Computed values

At the DD-r2SCAN level, a Pt_i center in sapphire (Al2O3) (M_tot = 1 μ_B at q = +3, M_tot = 0 μ_B at q = +2) (remark: the same atoms are lower as another defect; a lower electronic state was found; such values missed their lab check) shows a relaxation energy (charge +3, from the geometry of charge +2) of 1.64 eV, a Huang Rhys factor (charge +3, from the geometry of charge +2) of 28, an effective phonon energy (charge +3, along the +3/+2 configuration coordinate) of 51 meV, a relaxation energy (charge +2, from the geometry of charge +3) of 1.77 eV, a Huang Rhys factor (charge +2, from the geometry of charge +3) of 31 and an effective phonon energy (charge +2, along the +3/+2 configuration coordinate) of 51 meV. According to HISS, a Vac_Ge center in rutile GeO2 (M_tot = 2 μ_B at q = -2, M_tot = 1 μ_B at q = -3) (remark: such values missed their lab check) has a relaxation energy (charge -2, from the geometry of charge -3) of 1.56 eV, a Huang Rhys factor (charge -2, from the geometry of charge -3) of 33, an effective phonon energy (charge -2, along the -2/-3 configuration coordinate) of 42 meV, a relaxation energy (charge -3, from the geometry of charge -2) of 1.68 eV, a Huang Rhys factor (charge -3, from the geometry of charge -2) of 32 and an effective phonon energy (charge -3, along the -2/-3 configuration coordinate) of 48 meV. At the HISS level, a Tc_Si center in β-Si3N4 (total magnetization (μB): 0 for q = -3, 1 for q = -4, metastable minimum for q = -4) (remark: one charge is never the lowest (negative U); an unsure charge correction; such values missed their lab check) shows a relaxation energy (charge -3, from the geometry of charge -4) of 1.33 eV, a Huang Rhys factor (charge -3, from the geometry of charge -4) of 31, an effective phonon energy (charge -3, along the -3/-4 configuration coordinate) of 38 meV, a relaxation energy (charge -4, from the geometry of charge -3) of 1.10 eV, a Huang Rhys factor (charge -4, from the geometry of charge -3) of 25 and an effective phonon energy (charge -4, along the -3/-4 configuration coordinate) of 38 meV. According to r²SCAN, the Vac_Si-Mg_Si associate in 4H-SiC (hk configuration on Si sites, total magnetic moment 2 μ_B for q = -2 and 3 μ_B for q = -3) (remark: the same atoms are lower as another defect; the spin is unsure; may be a broken-symmetry spin state; the pair isn't bound at some charges; such values missed their lab check) has a relaxation energy (charge -2, from the geometry of charge -3) of 0.22 eV, a Huang Rhys factor (charge -2, from the geometry of charge -3) of 3.1, an effective phonon energy (charge -2, along the -2/-3 configuration coordinate) of 53 meV, a relaxation energy (charge -3, from the geometry of charge -2) of 0.22 eV, a Huang Rhys factor (charge -3, from the geometry of charge -2) of 3.2 and an effective phonon energy (charge -3, along the -2/-3 configuration coordinate) of 55 meV. According to HSE, a Zr_i center in monoclinic ZrO2 (total magnetization (μB): 0 for q = 0, 1 for q = -1, metastable minimum for q = 0) (remark: from an extrapolated curve; such values missed their lab check) has a relaxation energy (charge -1, from the geometry of charge 0) of 1.12 eV. According to HSE, the Vac_As-Se_As associate in GaAs (M_tot = 0 μ_B at q = +2, M_tot = 1 μ_B at q = +1) (remark: one charge is never the lowest (negative U); the pair isn't bound at some charges; such values missed their lab check) has a relaxation energy (charge +2, from the geometry of charge +1) of 0.57 eV and a relaxation energy (charge +1, from the geometry of charge +2) of 0.53 eV. At the r²SCAN level, the Na_i-Hf_Si associate in alpha-quartz SiO2 in P3_221, #154 (M_tot = 1 μ_B at q = 0, M_tot = 0 μ_B at q = -1) (remark: one charge is never the lowest (negative U); such values missed their lab check) shows a relaxation energy (charge 0, from the geometry of charge -1) of 2.82 eV. According to HSE, the S_Si-Bi_Si associate in Si (M_tot = 0 μ_B at q = +1, M_tot = 1 μ_B at q = 0) (remark: it has rearranged away from the named sites; such values missed their lab check) has a relaxation energy (charge +1, from the geometry of charge 0) of 0.04 eV, a Huang Rhys factor (charge +1, from the geometry of charge 0) of 1.2, an effective phonon energy (charge +1, along the +1/0 configuration coordinate) of 30 meV, a relaxation energy (charge 0, from the geometry of charge +1) of 0.03 eV, a Huang Rhys factor (charge 0, from the geometry of charge +1) of 1.1 and an effective phonon energy (charge 0, along the +1/0 configuration coordinate) of 29 meV. According to HSE, a Se_C center in C in Fd-3m, #227 (M_tot = 1 μ_B at q = +1, M_tot = 0 μ_B at q = 0) (remark: such values missed their lab check) has a relaxation energy (charge +1, from the geometry of charge 0) of 0.41 eV, a Huang Rhys factor (charge +1, from the geometry of charge 0) of 8.3, an effective phonon energy (charge +1, along the +1/0 configuration coordinate) of 50 meV, a relaxation energy (charge 0, from the geometry of charge +1) of 0.41 eV, a Huang Rhys factor (charge 0, from the geometry of charge +1) of 7.6 and an effective phonon energy (charge 0, along the +1/0 configuration coordinate) of 54 meV. At the HSE level, a Mg_B center in BN in F-43m, #216 (M_tot = 1 μ_B at q = 0, M_tot = 0 μ_B at q = -1) (remark: from an extrapolated curve; such values missed their lab check) shows a relaxation energy (charge 0, from the geometry of charge -1) of 0.34 eV and a Huang Rhys factor (charge 0, from the geometry of charge -1) of 2.9. According to HISS, Mg on Hf's site next to a vacancy of O in monoclinic HfO2 in P21/c (on the O site with 3 Hf neighbours at a mean 2.08 Å, net spin 0 μB at charge +2 and 1 μB at charge +1) (remark: one charge is never the lowest (negative U); from an extrapolated curve; such values missed their lab check) has a relaxation energy (charge +2, from the geometry of charge +1) of 3.56 eV. According to DD-r2SCAN, a Sc_Sn center in cassiterite (SnO2) (M_tot = 1 μ_B at q = 0, M_tot = 0 μ_B at q = -1) (remark: from an extrapolated curve; such values missed their lab check) has a relaxation energy (charge 0, from the geometry of charge -1) of 1.21 eV and a Huang Rhys factor (charge 0, from the geometry of charge -1) of 36. According to r²SCAN, Al on Ga's site next to a vacancy of Ga in wurtzite GaN in P63mc (net spin 1 μB at charge -2 and 0 μB at charge -3) (remark: such values missed their lab check) has a relaxation energy (charge -2, from the geometry of charge -3) of 0.32 eV, a Huang Rhys factor (charge -2, from the geometry of charge -3) of 6.9, an effective phonon energy (charge -2, along the -2/-3 configuration coordinate) of 34 meV, a relaxation energy (charge -3, from the geometry of charge -2) of 0.51 eV, a Huang Rhys factor (charge -3, from the geometry of charge -2) of 10 and an effective phonon energy (charge -3, along the -2/-3 configuration coordinate) of 41 meV.